Calculated properties

Formula  Symmetry  Theory  Formation energy [eV/atom]
Zr3TiO8  Pmm2  DFT (PBEsol)  -3.39
ScAlO3  Cm  MACE-MPA-0 (machine-learned potential)  -3.30